Relaxed structures from a DFT study of interstitial O near the interface of amorphous HfO2 on amorphous In2O3

They can include metastable forms and reference structures, such as a clean host or a free molecule. Learned potentials proposed many of the starting structures, and made any amorphous part.

A periodic cell (Hf40In52O159, charge +2), relaxed in HSE06:
251
Lattice="11 0 0 0 11 0 0 0 26.2338" pbc="T T T"
O 10.871 9.517 0.004
Hf 7.717 8.145 0.219
Hf 5.542 5.534 0.291
O 9.517 7.204 0.308
O 5.792 9.504 0.27
O 10.96 4.557 0.374
In 1.775 5.668 0.522
O 3.842 6.475 0.501
O 1.017 0.87 0.579
In 9.812 0.248 0.659
O 7.706 0.895 0.753
O 2.672 3.685 0.993
O 2.733 9.71 1.115
In 4.247 8.326 1.328
In 5.689 0.389 1.38
In 0.71 2.917 1.411
O 3.745 1.312 1.595
O 6.443 7.191 1.57
O 8.638 9.391 1.657
O 9.859 1.999 1.941
In 10.73 8.333 1.867
In 7.891 2.891 2.013
O 1.478 7.189 2.038
O 5.537 4.664 2.082
In 2.071 0.186 2.441
O 6.068 2.066 2.627
In 4.174 3.122 2.663
O 0.895 4.713 2.895
O 0.211 10.137 3.039
O 8.155 4.73 3.155
O 5.597 10.258 3.237
O 1.282 1.963 3.311
O 4.265 7.535 3.344
In 7.473 9.339 3.314
In 6.274 6.107 3.416
In 10.094 5.389 3.589
In 2.342 6.464 3.732
O 10.023 7.469 3.71
In 10.222 1.557 3.993
O 8.192 2.071 4.092
O 3.445 4.572 4.127
O 7.139 7.686 4.398
O 2.644 10.605 4.503
In 6.285 1.03 4.572
O 4.3 2.094 4.639
In 1.554 3.626 4.615
In 4.202 9.107 4.789
O 10.372 3.515 4.925
In 0.755 9.612 4.998
O 7.86 10.525 4.952
In 8.05 3.824 5.247
O 2.219 8.073 5.194
O 6.253 5.165 5.371
O 1.264 5.622 5.522
In 8.884 7.601 5.549
O 10.68 0.513 5.703
O 9.151 5.582 5.712
In 4.705 3.793 5.817
In 3.18 0.935 6.102
O 5.064 10.765 6.109
O 6.623 2.542 6.192
O 1.805 2.589 6.399
O 10.31 8.927 6.426
O 4.582 7.986 6.588
In 8.975 10.607 6.66
In 10.745 4.846 6.84
In 2.581 6.765 6.884
O 7.562 7.935 7.138
O 4.096 5.266 7.247
In 5.939 6.412 7.178
O 4.165 2.418 7.484
In 0.331 1.641 7.553
O 1.864 10.951 7.59
O 9.867 3.182 7.777
In 5.705 9.444 7.78
In 6.012 1.511 7.881
O 1.478 5.036 8.108
O 7.399 10.879 8.063
O 10.111 0.147 8.41
O 1.503 7.725 8.358
In 0.4 9.434 8.525
In 2.931 3.691 8.575
O 7.124 5.238 8.631
O 9.78 5.977 8.57
O 4.725 10.991 8.942
O 5.906 7.79 9.05
In 8.155 7.282 9.052
O 1.537 2.167 9.4
In 2.723 0.357 9.536
In 9.049 4.074 9.484
In 0.623 6.233 9.541
O 9.613 8.84 9.618
O 6.413 2.397 9.698
In 8.639 10.87 9.992
In 5.984 4.408 10.176
O 3.896 4.3 10.29
O 1.443 9.956 10.356
O 9.348 1.929 10.627
O 10.878 4.537 10.614
In 5.609 0.799 10.841
O 6.693 10.014 10.817
In 0.313 2.566 11.124
O 7.935 7.384 11.142
In 5.642 8.056 11.091
O 3.552 7.421 11.224
O 3.643 1.061 11.288
O 7.911 4.343 11.295
O 0.549 7.112 11.398
O 5.773 5.938 11.624
In 9.74 8.303 11.725
In 2.013 8.634 11.845
O 9.056 10.283 12.022
In 3.782 5.508 12.093
O 6.832 1.179 12.437
In 8.305 2.621 12.443
O 1.885 4.419 12.647
In 10.989 5.501 12.744
In 7.591 5.995 12.701
O 1.129 1.619 12.781
In 3.198 2.234 12.889
O 10.261 3.606 13.009
O 4.589 3.707 13.116
O 5.859 8.624 13.13
In 7.141 10.253 13.159
O 9.46 6.831 13.329
O 0.249 8.979 13.264
O 3.168 9.12 13.491
In 10.185 10.7 13.71
O 9.34 1.541 14.024
O 1.881 3.913 14.015
O 3.971 6.183 14.143
O 4.632 0.841 14.198
O 7.281 3.377 14.225
Hf 0.178 2.539 14.53
O 6.719 5.926 14.559
O 8.825 9.282 14.615
O 0.728 6.225 14.673
Hf 4.558 8.145 14.706
O 3.29 1.135 14.754
In 2.157 10.294 14.799
Hf 5.496 4.21 14.854
Hf 10.457 7.843 15.129
O 7.032 0.276 15.154
O 0.492 0.467 15.162
Hf 2.485 5.59 15.539
Hf 8.017 2.118 15.66
O 9.78 3.485 15.722
O 1.222 8.662 15.698
O 6.263 8.395 15.758
O 3.61 3.911 15.899
O 3.859 9.762 16.028
Hf 5.001 0.568 16.218
O 9.198 6.412 16.2
O 5.952 2.557 16.296
O 3.418 7.207 16.353
O 1.068 2.45 16.462
Hf 7.158 6.773 16.46
Hf 8.121 9.97 16.499
O 9.236 0.706 16.599
O 5.76 5.282 16.717
O 9.996 9.076 16.846
Hf 9.425 4.659 17.285
Hf 0.189 0.851 17.397
O 1.79 5.077 17.361
Hf 2.292 8.512 17.419
O 8.088 3.155 17.508
O 6.305 10.679 17.47
O 3.703 1.154 17.641
Hf 2.642 3.151 17.636
O 7.769 8.296 17.776
O 1.497 10.396 17.836
Hf 6.308 3.936 18.046
O 0.71 7.463 18.142
O 7.691 5.562 18.258
O 4.446 3.442 18.559
O 10.664 4.425 18.762
Hf 9.965 8.575 18.848
O 8.538 10.3 18.797
O 1.533 1.705 18.893
O 10.127 1.546 19.032
Hf 6.605 9.638 19.134
O 3.197 9.066 19.19
Hf 2.971 0.165 19.368
Hf 1.238 5.815 19.377
O 5.842 7.828 19.413
O 2.175 3.894 19.63
O 3.155 6.312 19.558
O 9.06 7.178 19.913
O 5.002 10.701 19.912
Hf 0.271 2.921 20.14
O 6.165 4.442 20.103
Hf 7.159 6.38 20.234
O 10.531 9.895 20.256
Hf 8.985 0.563 20.417
Hf 4.121 3.649 20.532
Hf 4.04 7.68 20.53
O 7.24 1.778 20.598
O 0.493 7.424 20.629
O 3.697 1.683 20.767
O 7.232 10.223 21.041
O 0.307 4.891 21.165
O 1.947 10.745 21.201
O 9.625 2.439 21.339
O 8.45 5.113 21.301
Hf 5.663 0.754 21.538
O 5.476 6.628 21.515
Hf 0.862 9.09 21.737
Hf 7.462 3.472 21.841
Hf 9.922 6.514 21.849
O 1.131 2.454 21.978
O 3.224 4.705 21.975
O 7.807 7.561 22.007
O 5.394 2.826 22.147
O 2.787 8.066 22.052
O 9.343 0.093 22.369
O 10.02 8.5 22.642
O 4.274 10.928 22.727
Hf 2.498 1.056 22.808
Hf 8.056 9.537 22.883
Hf 1.345 4.428 23.003
O 6.466 4.772 23.197
O 0.692 6.445 23.165
Hf 10.247 1.746 23.288
Hf 6.469 6.801 23.38
O 6.796 0.308 23.506
O 8.24 2.768 23.523
Hf 4.45 4.385 23.619
O 6.154 8.833 23.622
O 0.842 0.575 23.817
O 3.008 2.816 23.808
O 1.15 9.021 23.829
O 9.274 6.251 23.919
O 10.786 3.616 23.977
O 4.565 6.419 24
Hf 2.612 7.302 24.016
O 2.503 5.214 24.497
Hf 5.025 10.302 24.537
Hf 10.466 7.867 24.694
O 8.572 8.989 24.791
O 3.149 0.444 24.869
O 3.504 8.922 24.929
O 9.366 1.091 25.027
Hf 7.443 1.745 25.099
In 9.411 4.664 25.26
O 6.908 6.56 25.398
O 4.969 3.887 25.52
Hf 1.759 10.128 25.533
O 5.487 1.134 25.57
O 1.25 7.334 25.591
In 3.534 2.26 25.872
O 7.861 3.576 26.18

A periodic cell (Hf40In52O159, charge +2, net moment 2 μB), relaxed in HSE06:
251
Lattice="11 0 0 0 11 0 0 0 26.2338" pbc="T T T"
O 10.865 9.519 0.012
Hf 7.71 8.147 0.236
Hf 5.58 5.504 0.311
O 9.511 7.21 0.322
O 5.776 9.498 0.304
O 10.954 4.552 0.379
In 1.781 5.657 0.507
O 3.869 6.444 0.493
O 1.006 0.866 0.59
In 9.796 0.246 0.673
O 7.69 0.903 0.769
O 2.667 3.68 0.993
O 2.723 9.708 1.125
In 4.219 8.303 1.317
In 5.673 0.38 1.409
In 0.702 2.913 1.42
O 3.732 1.308 1.611
O 6.469 7.157 1.577
O 8.629 9.402 1.669
In 10.735 8.325 1.872
O 9.851 1.995 1.955
In 7.881 2.887 2.033
O 1.494 7.183 2.023
O 5.545 4.639 2.1
In 2.064 0.182 2.456
O 6.062 2.052 2.653
In 4.17 3.11 2.676
O 0.897 4.703 2.89
O 0.211 10.125 3.047
O 8.157 4.723 3.162
O 1.274 1.955 3.32
O 4.269 7.532 3.339
In 7.468 9.339 3.328
O 5.588 10.256 3.275
In 6.287 6.095 3.423
In 10.097 5.378 3.586
In 2.346 6.454 3.721
O 10.029 7.459 3.711
In 10.216 1.548 4.006
O 8.189 2.067 4.109
O 3.445 4.565 4.123
O 7.141 7.681 4.403
O 2.64 10.603 4.52
In 6.279 1.026 4.598
In 1.56 3.617 4.615
O 4.287 2.087 4.652
In 4.204 9.108 4.791
O 10.379 3.508 4.922
In 0.752 9.603 5.006
O 7.855 10.525 4.965
O 2.223 8.067 5.182
In 8.049 3.814 5.261
O 6.259 5.156 5.37
O 1.259 5.62 5.498
In 8.887 7.587 5.552
O 10.669 0.496 5.712
O 9.151 5.57 5.702
In 4.709 3.787 5.819
In 3.17 0.93 6.123
O 6.617 2.536 6.209
O 5.057 10.779 6.151
O 1.79 2.586 6.413
O 10.307 8.913 6.433
O 4.579 8.005 6.601
In 8.957 10.585 6.677
In 10.749 4.825 6.812
In 2.576 6.761 6.866
O 7.557 7.924 7.132
O 4.093 5.279 7.205
In 5.933 6.421 7.159
O 4.16 2.414 7.486
In 0.314 1.616 7.557
O 1.852 10.945 7.611
O 9.845 3.162 7.74
In 5.668 9.446 7.825
In 5.999 1.493 7.895
O 1.474 5.027 8.072
O 7.376 10.849 8.08
O 1.503 7.722 8.342
O 10.089 0.123 8.421
O 9.778 5.986 8.531
In 0.391 9.422 8.524
In 2.907 3.672 8.553
O 7.139 5.242 8.603
O 4.69 0.005 8.996
In 8.144 7.269 9.042
O 5.921 7.787 9.079
O 1.519 2.157 9.408
In 9.042 4.074 9.428
In 0.616 6.215 9.501
In 2.689 0.351 9.581
O 9.595 8.819 9.629
O 6.408 2.381 9.698
In 8.597 10.848 10.018
O 3.947 4.437 10.147
In 6.019 4.422 10.157
O 1.402 9.942 10.369
O 10.849 4.489 10.537
O 9.314 1.854 10.624
O 6.661 10.059 10.849
In 5.53 0.849 10.896
In 0.278 2.521 11.129
In 5.718 8.069 11.14
O 7.952 4.34 11.245
O 7.905 7.355 11.158
O 3.613 7.542 11.222
O 3.543 1.03 11.394
O 0.625 7.059 11.363
O 5.75 5.886 11.708
In 9.758 8.234 11.688
In 3.69 5.604 11.925
In 2.011 8.66 11.872
O 5.41 3.084 12.139
O 9.015 10.201 12.086
O 2.059 4.266 12.206
In 8.304 2.611 12.407
O 6.807 1.176 12.482
In 0.155 5.346 12.63
In 7.641 5.909 12.709
O 0.876 1.368 12.795
O 10.281 3.527 12.949
In 2.884 2.091 13.055
O 4.637 3.391 13.153
O 9.548 6.714 13.245
O 5.866 8.659 13.194
O 0.225 8.924 13.18
In 7.161 10.271 13.203
O 3.111 9.021 13.594
In 10.3 10.744 13.623
O 9.241 1.511 14.026
O 4.096 5.946 14.116
O 7.233 3.537 14.154
O 1.767 3.64 14.243
O 0.865 6.216 14.456
O 3.65 0.944 14.611
Hf 0.087 2.507 14.64
O 6.82 6.064 14.605
Hf 4.567 8.083 14.747
O 9.005 9.273 14.837
Hf 5.524 4.415 14.936
Hf 10.534 7.736 14.924
In 2.241 10.363 14.895
O 6.965 0.31 15.147
O 0.499 0.445 15.201
Hf 2.466 5.442 15.47
Hf 7.95 2.219 15.6
O 9.702 3.601 15.644
O 1.103 8.692 15.708
O 3.686 3.876 15.901
O 6.181 8.38 15.884
O 3.89 9.698 16.075
Hf 4.967 0.614 16.191
O 9.337 6.489 16.196
O 3.321 7.148 16.224
O 5.946 2.608 16.25
Hf 7.262 6.883 16.49
O 9.178 0.947 16.6
O 0.949 2.41 16.576
Hf 8.227 10.15 16.599
O 5.801 5.377 16.736
Hf 9.44 4.701 17.28
O 1.751 5.038 17.296
O 10.212 9.783 17.273
Hf 2.293 8.493 17.374
Hf 0.116 0.691 17.475
O 8.061 3.237 17.478
O 6.28 10.685 17.456
O 3.735 1.195 17.622
Hf 2.594 3.09 17.638
O 8.043 8.385 17.715
O 1.71 10.421 17.773
Hf 6.303 3.996 18.064
O 0.684 7.473 18.129
O 7.73 5.63 18.254
O 4.432 3.485 18.542
O 10.648 4.432 18.771
O 1.53 1.639 18.949
Hf 10.031 8.621 18.919
O 8.391 10.447 18.894
O 10.11 1.539 19.088
O 3.224 9.021 19.162
Hf 6.55 9.695 19.151
O 5.888 7.824 19.336
Hf 2.969 0.137 19.366
Hf 1.217 5.813 19.358
O 3.142 6.283 19.535
O 2.148 3.879 19.595
O 4.981 10.733 19.923
O 9.031 7.236 19.967
Hf 0.26 2.912 20.14
O 6.17 4.47 20.098
Hf 7.171 6.415 20.253
O 10.522 9.946 20.311
Hf 8.931 0.618 20.471
Hf 4.109 3.656 20.517
Hf 4.032 7.662 20.497
O 7.208 1.817 20.639
O 0.469 7.466 20.595
O 3.697 1.701 20.779
O 7.151 10.24 21.112
O 0.313 4.918 21.151
O 1.972 10.729 21.201
O 8.454 5.134 21.317
O 9.603 2.484 21.375
O 5.485 6.676 21.493
Hf 5.639 0.782 21.572
Hf 0.87 9.098 21.759
Hf 7.457 3.506 21.873
Hf 9.913 6.54 21.859
O 1.12 2.465 21.976
O 3.212 4.715 21.957
O 2.788 8.065 22.023
O 7.798 7.58 22.054
O 5.378 2.866 22.164
O 9.299 0.125 22.417
O 10.016 8.522 22.66
Hf 2.484 1.07 22.811
O 4.26 10.942 22.752
Hf 8.037 9.556 22.911
Hf 1.337 4.444 22.989
O 0.712 6.477 23.13
O 6.452 4.811 23.197
Hf 10.232 1.77 23.313
Hf 6.431 6.836 23.392
O 6.774 0.344 23.555
O 8.223 2.809 23.564
Hf 4.436 4.395 23.611
O 6.142 8.86 23.663
O 0.824 0.584 23.809
O 2.999 2.824 23.805
O 1.159 9.034 23.837
O 9.306 6.26 23.938
O 10.785 3.641 23.978
O 4.528 6.441 23.951
Hf 2.599 7.312 24.005
O 2.49 5.221 24.49
Hf 5.008 10.321 24.566
Hf 10.457 7.883 24.708
O 8.567 9.006 24.815
O 3.129 0.458 24.881
O 3.495 8.927 24.946
O 9.358 1.135 25.061
Hf 7.421 1.763 25.124
In 9.399 4.667 25.273
O 6.895 6.573 25.394
O 4.968 3.891 25.506
O 5.464 1.143 25.61
O 1.241 7.328 25.588
Hf 1.752 10.136 25.551
In 3.53 2.269 25.878
O 7.824 3.614 26.211

A periodic cell (Hf40In52O159, charge +1, net moment 1 μB), relaxed in HSE06:
251
Lattice="11 0 0 0 11 0 0 0 26.2338" pbc="T T T"
O 10.865 9.512 0.013
Hf 7.713 8.139 0.233
Hf 5.581 5.5 0.311
O 9.512 7.201 0.317
O 5.775 9.489 0.307
O 10.954 4.548 0.381
In 1.782 5.652 0.505
O 3.872 6.441 0.5
O 1.007 0.859 0.591
In 9.8 0.24 0.672
O 7.692 0.894 0.77
O 2.668 3.673 0.991
O 2.723 9.703 1.123
In 4.219 8.299 1.327
In 5.677 0.373 1.413
In 0.704 2.908 1.421
O 3.734 1.301 1.613
O 6.48 7.145 1.58
O 8.63 9.393 1.667
In 10.738 8.317 1.872
O 9.853 1.986 1.955
In 7.883 2.877 2.036
O 1.497 7.175 2.026
O 5.55 4.631 2.098
In 2.066 0.174 2.458
O 6.065 2.044 2.654
In 4.174 3.102 2.677
O 0.904 4.694 2.884
O 0.215 10.116 3.048
O 8.166 4.711 3.156
O 1.277 1.947 3.316
O 4.265 7.539 3.343
In 7.471 9.329 3.33
O 5.594 10.25 3.274
In 6.328 6.068 3.422
In 10.105 5.367 3.586
In 2.356 6.451 3.726
O 10.023 7.449 3.699
In 10.219 1.538 4.007
O 8.191 2.058 4.11
O 3.448 4.557 4.115
O 7.145 7.67 4.402
O 2.642 10.6 4.523
In 6.281 1.016 4.608
In 1.565 3.61 4.615
O 4.292 2.08 4.651
In 4.207 9.104 4.805
O 10.384 3.498 4.907
In 0.756 9.604 5.014
O 7.861 10.516 4.962
O 2.225 8.064 5.189
In 8.068 3.793 5.284
O 6.282 5.139 5.371
O 1.261 5.616 5.49
In 8.893 7.576 5.553
O 10.667 0.485 5.711
O 9.164 5.561 5.682
In 4.721 3.78 5.815
In 3.173 0.923 6.135
O 6.627 2.518 6.218
O 5.054 10.77 6.151
O 1.788 2.573 6.405
O 10.31 8.903 6.426
O 4.583 8.011 6.616
In 8.953 10.566 6.684
In 10.757 4.833 6.817
In 2.577 6.758 6.874
O 7.567 7.913 7.13
O 4.1 5.289 7.161
In 5.938 6.418 7.171
O 4.166 2.411 7.475
In 0.31 1.611 7.56
O 1.853 10.944 7.622
O 9.831 3.157 7.701
In 5.999 1.489 7.917
In 5.656 9.446 7.857
O 1.488 5.026 8.069
O 7.369 10.837 8.079
O 10.083 0.115 8.418
O 1.505 7.716 8.351
O 9.801 5.996 8.49
In 0.399 9.42 8.541
In 2.912 3.661 8.558
O 7.177 5.23 8.59
O 4.677 0.011 9.008
In 8.166 7.264 9.04
O 5.936 7.77 9.081
O 1.507 2.168 9.384
In 9.041 4.055 9.411
In 0.618 6.198 9.514
In 2.682 0.375 9.615
O 9.606 8.812 9.631
O 6.438 2.354 9.715
O 4.046 4.482 10.025
In 8.59 10.863 10.032
In 6.073 4.414 10.166
O 1.409 9.944 10.376
O 10.787 4.511 10.515
O 9.345 1.865 10.616
O 6.648 10.057 10.841
In 5.507 0.853 10.938
In 0.318 2.589 11.14
O 7.962 4.333 11.246
O 7.918 7.342 11.156
O 3.628 7.539 11.213
In 5.732 8.05 11.155
O 3.518 1.112 11.409
O 0.643 7.055 11.37
O 5.754 5.876 11.726
In 9.772 8.221 11.695
In 3.667 5.563 11.83
In 2.021 8.646 11.869
O 2.083 4.237 11.978
O 5.438 3.086 12.142
O 9.027 10.2 12.072
In 8.33 2.61 12.409
O 6.838 1.162 12.479
In 0.284 5.306 12.658
In 7.676 5.893 12.715
O 0.86 1.388 12.81
O 10.281 3.544 12.959
In 2.812 2.291 13.056
O 4.673 3.418 13.149
O 9.579 6.707 13.247
O 5.871 8.666 13.2
O 0.226 8.953 13.174
In 7.19 10.26 13.221
O 3.116 9.042 13.577
In 10.331 10.799 13.58
O 9.215 1.512 14.038
O 4.09 5.937 14.118
O 7.23 3.552 14.158
O 1.667 3.673 14.426
O 0.895 6.283 14.451
O 3.627 1.03 14.588
O 6.835 6.081 14.604
Hf 0.088 2.536 14.694
Hf 4.549 8.078 14.735
O 8.967 9.293 14.81
In 2.248 10.423 14.837
Hf 5.523 4.444 14.927
Hf 10.531 7.762 14.908
O 6.936 0.322 15.15
O 0.495 0.463 15.219
Hf 2.458 5.408 15.458
Hf 7.941 2.232 15.604
O 9.67 3.621 15.661
O 1.098 8.74 15.687
O 3.718 3.881 15.924
O 6.154 8.382 15.889
O 3.871 9.733 16.044
Hf 4.944 0.638 16.16
O 9.338 6.513 16.212
O 3.309 7.162 16.216
O 5.947 2.617 16.263
Hf 7.254 6.895 16.485
O 9.152 0.945 16.614
Hf 8.202 10.158 16.58
O 0.872 2.4 16.683
O 5.8 5.397 16.738
O 10.182 9.758 17.248
Hf 9.428 4.717 17.294
O 1.757 5.035 17.31
Hf 2.279 8.513 17.332
Hf 0.088 0.677 17.499
O 8.052 3.248 17.5
O 6.254 10.694 17.451
O 3.709 1.192 17.613
Hf 2.579 3.08 17.634
O 8.01 8.401 17.726
O 1.683 10.421 17.803
Hf 6.285 4 18.053
O 0.688 7.474 18.12
O 7.718 5.643 18.258
O 4.424 3.466 18.551
O 10.637 4.446 18.788
Hf 10.024 8.614 18.9
O 8.382 10.459 18.895
O 1.524 1.621 19
O 10.092 1.546 19.104
O 3.219 9.005 19.147
Hf 6.545 9.699 19.134
Hf 1.226 5.81 19.344
O 5.883 7.826 19.344
Hf 2.957 0.13 19.361
O 2.138 3.87 19.597
O 3.158 6.246 19.568
O 4.972 10.73 19.925
O 9.032 7.231 19.964
Hf 0.254 2.912 20.142
O 6.163 4.471 20.098
Hf 7.165 6.414 20.245
O 10.522 9.936 20.295
Hf 8.921 0.616 20.475
Hf 4.1 3.659 20.516
Hf 4.03 7.662 20.487
O 7.202 1.816 20.647
O 0.474 7.454 20.592
O 3.695 1.7 20.792
O 7.144 10.239 21.113
O 0.314 4.914 21.162
O 1.974 10.717 21.212
O 8.448 5.134 21.317
O 9.595 2.486 21.386
O 5.482 6.674 21.497
Hf 5.627 0.781 21.564
Hf 0.868 9.089 21.75
Hf 9.914 6.534 21.848
Hf 7.454 3.505 21.874
O 1.11 2.459 21.987
O 3.203 4.705 21.97
O 2.789 8.06 22.023
O 7.796 7.58 22.053
O 5.376 2.867 22.168
O 9.303 0.117 22.418
O 10.016 8.515 22.653
Hf 2.482 1.064 22.811
O 4.264 10.94 22.759
Hf 8.034 9.552 22.907
Hf 1.333 4.441 22.992
O 0.709 6.476 23.138
O 6.452 4.807 23.204
Hf 10.233 1.767 23.313
Hf 6.428 6.831 23.386
O 6.779 0.335 23.567
O 8.219 2.805 23.568
Hf 4.435 4.387 23.613
O 6.142 8.854 23.669
O 0.824 0.581 23.818
O 3 2.816 23.812
O 1.156 9.03 23.833
O 9.306 6.253 23.934
O 10.782 3.635 23.986
O 4.526 6.435 23.956
Hf 2.6 7.308 24.001
O 2.486 5.217 24.497
Hf 5.01 10.316 24.569
Hf 10.459 7.874 24.7
O 8.571 8.998 24.812
O 3.13 0.451 24.884
O 3.494 8.922 24.943
O 9.359 1.129 25.062
Hf 7.423 1.754 25.124
In 9.397 4.665 25.276
O 6.894 6.569 25.392
O 4.968 3.886 25.509
Hf 1.751 10.128 25.547
O 5.465 1.139 25.615
O 1.243 7.328 25.59
In 3.53 2.262 25.88
O 7.825 3.608 26.214

A periodic cell (Hf40In52O159, charge +1, net moment 1 μB), relaxed in HSE06:
251
Lattice="11 0 0 0 11 0 0 0 26.2338" pbc="T T T"
O 10.86 9.512 0.013
Hf 7.709 8.139 0.233
Hf 5.576 5.5 0.311
O 9.508 7.2 0.317
O 5.771 9.489 0.307
O 10.95 4.548 0.381
In 1.778 5.652 0.505
O 3.868 6.441 0.5
O 1.002 0.859 0.591
In 9.795 0.239 0.673
O 7.688 0.894 0.77
O 2.664 3.673 0.991
O 2.718 9.702 1.123
In 4.215 8.298 1.327
In 5.672 0.373 1.413
In 0.699 2.908 1.421
O 3.73 1.301 1.613
O 6.475 7.145 1.58
O 8.625 9.393 1.667
In 10.734 8.316 1.872
O 9.848 1.986 1.955
In 7.879 2.877 2.036
O 1.493 7.174 2.026
O 5.545 4.631 2.098
In 2.062 0.173 2.458
O 6.06 2.044 2.654
In 4.169 3.101 2.677
O 0.899 4.693 2.884
O 0.211 10.115 3.048
O 8.161 4.711 3.156
O 1.273 1.947 3.316
O 4.261 7.538 3.343
In 7.467 9.329 3.329
O 5.589 10.25 3.274
In 6.323 6.067 3.422
In 10.1 5.367 3.586
In 2.351 6.451 3.726
O 10.018 7.449 3.699
In 10.215 1.538 4.007
O 8.186 2.058 4.11
O 3.444 4.557 4.115
O 7.141 7.67 4.402
O 2.637 10.6 4.523
In 6.277 1.015 4.608
In 1.56 3.61 4.615
O 4.287 2.08 4.651
In 4.203 9.104 4.805
O 10.38 3.498 4.907
In 0.752 9.603 5.014
O 7.857 10.516 4.962
O 2.22 8.063 5.189
In 8.063 3.792 5.284
O 6.278 5.138 5.371
O 1.256 5.615 5.49
In 8.888 7.576 5.553
O 10.662 0.484 5.711
O 9.16 5.56 5.682
In 4.717 3.78 5.815
In 3.169 0.923 6.135
O 6.622 2.517 6.218
O 5.05 10.769 6.151
O 1.783 2.573 6.405
O 10.305 8.903 6.426
O 4.578 8.011 6.616
In 8.949 10.566 6.684
In 10.753 4.833 6.816
In 2.572 6.758 6.874
O 7.563 7.913 7.13
O 4.095 5.288 7.161
In 5.933 6.417 7.171
O 4.161 2.41 7.475
In 0.305 1.61 7.56
O 1.849 10.943 7.622
O 9.826 3.157 7.701
In 5.994 1.489 7.917
In 5.652 9.445 7.857
O 1.483 5.025 8.069
O 7.365 10.836 8.078
O 10.079 0.115 8.418
O 1.501 7.715 8.351
O 9.796 5.996 8.49
In 0.395 9.42 8.541
In 2.908 3.661 8.558
O 7.173 5.23 8.59
O 4.672 0.01 9.008
In 8.162 7.263 9.04
O 5.932 7.769 9.081
O 1.502 2.168 9.384
In 9.037 4.054 9.41
In 0.614 6.198 9.513
In 2.678 0.374 9.614
O 9.601 8.811 9.631
O 6.433 2.354 9.715
O 4.041 4.482 10.025
In 8.586 10.862 10.032
In 6.069 4.413 10.166
O 1.405 9.943 10.376
O 10.783 4.511 10.515
O 9.341 1.865 10.616
O 6.644 10.057 10.84
In 5.503 0.852 10.938
In 0.313 2.588 11.14
O 7.957 4.332 11.246
O 7.913 7.342 11.156
O 3.623 7.538 11.213
In 5.728 8.049 11.155
O 3.514 1.111 11.409
O 0.638 7.055 11.37
O 5.75 5.875 11.726
In 9.767 8.22 11.695
In 3.662 5.563 11.83
In 2.017 8.645 11.869
O 2.079 4.236 11.978
O 5.434 3.085 12.142
O 9.023 10.199 12.071
In 8.325 2.609 12.409
O 6.834 1.161 12.479
In 0.28 5.305 12.658
In 7.671 5.893 12.715
O 0.856 1.388 12.81
O 10.277 3.544 12.959
In 2.807 2.291 13.056
O 4.669 3.418 13.149
O 9.575 6.707 13.247
O 5.867 8.665 13.2
O 0.221 8.953 13.174
In 7.186 10.26 13.222
O 3.112 9.042 13.577
In 10.327 10.799 13.579
O 9.211 1.512 14.038
O 4.086 5.937 14.118
O 7.226 3.551 14.158
O 1.662 3.673 14.425
O 0.891 6.283 14.451
O 3.623 1.029 14.588
O 6.83 6.08 14.604
Hf 0.084 2.536 14.694
Hf 4.544 8.078 14.735
O 8.963 9.293 14.81
In 2.243 10.422 14.837
Hf 5.518 4.443 14.926
Hf 10.527 7.762 14.908
O 6.932 0.322 15.15
O 0.491 0.463 15.219
Hf 2.453 5.408 15.458
Hf 7.937 2.232 15.604
O 9.665 3.621 15.661
O 1.094 8.74 15.687
O 3.714 3.88 15.924
O 6.149 8.381 15.889
O 3.867 9.733 16.044
Hf 4.939 0.638 16.16
O 9.334 6.512 16.212
O 3.304 7.162 16.216
O 5.943 2.616 16.263
Hf 7.249 6.894 16.485
O 9.148 0.945 16.614
Hf 8.198 10.157 16.58
O 0.868 2.4 16.683
O 5.796 5.396 16.737
O 10.178 9.757 17.248
Hf 9.423 4.716 17.294
O 1.753 5.035 17.31
Hf 2.274 8.512 17.332
Hf 0.084 0.677 17.498
O 8.048 3.247 17.5
O 6.25 10.693 17.452
O 3.704 1.192 17.613
Hf 2.574 3.08 17.634
O 8.006 8.401 17.725
O 1.678 10.421 17.803
Hf 6.28 4 18.052
O 0.683 7.474 18.12
O 7.714 5.642 18.258
O 4.42 3.466 18.551
O 10.633 4.446 18.788
Hf 10.019 8.614 18.9
O 8.378 10.458 18.895
O 1.519 1.62 19
O 10.088 1.546 19.104
O 3.214 9.004 19.147
Hf 6.54 9.699 19.134
Hf 1.221 5.81 19.344
O 5.878 7.826 19.344
Hf 2.952 0.129 19.361
O 2.134 3.869 19.597
O 3.154 6.246 19.568
O 4.968 10.729 19.925
O 9.027 7.231 19.964
Hf 0.249 2.911 20.142
O 6.158 4.47 20.098
Hf 7.161 6.414 20.245
O 10.518 9.936 20.295
Hf 8.916 0.616 20.475
Hf 4.096 3.659 20.516
Hf 4.026 7.662 20.487
O 7.198 1.815 20.647
O 0.469 7.454 20.593
O 3.691 1.699 20.792
O 7.139 10.238 21.113
O 0.309 4.914 21.162
O 1.97 10.717 21.212
O 8.444 5.133 21.317
O 9.59 2.485 21.386
O 5.478 6.673 21.497
Hf 5.623 0.78 21.564
Hf 0.863 9.089 21.75
Hf 9.91 6.533 21.848
Hf 7.449 3.504 21.874
O 1.106 2.459 21.987
O 3.199 4.705 21.97
O 2.784 8.059 22.023
O 7.792 7.58 22.053
O 5.371 2.867 22.168
O 9.299 0.117 22.418
O 10.012 8.515 22.653
Hf 2.478 1.064 22.811
O 4.259 10.939 22.759
Hf 8.03 9.551 22.907
Hf 1.328 4.44 22.992
O 0.704 6.476 23.138
O 6.447 4.806 23.204
Hf 10.229 1.767 23.313
Hf 6.424 6.831 23.386
O 6.775 0.334 23.567
O 8.215 2.805 23.568
Hf 4.431 4.387 23.613
O 6.137 8.854 23.669
O 0.82 0.581 23.817
O 2.995 2.816 23.812
O 1.152 9.03 23.833
O 9.301 6.252 23.934
O 10.778 3.635 23.986
O 4.522 6.434 23.956
Hf 2.595 7.308 24.001
O 2.482 5.217 24.497
Hf 5.005 10.316 24.569
Hf 10.455 7.874 24.7
O 8.566 8.998 24.812
O 3.126 0.45 24.884
O 3.49 8.922 24.943
O 9.355 1.129 25.062
Hf 7.418 1.754 25.124
In 9.393 4.665 25.276
O 6.89 6.568 25.392
O 4.963 3.886 25.509
Hf 1.747 10.128 25.548
O 5.46 1.138 25.615
O 1.239 7.328 25.59
In 3.526 2.261 25.88
O 7.821 3.607 26.214
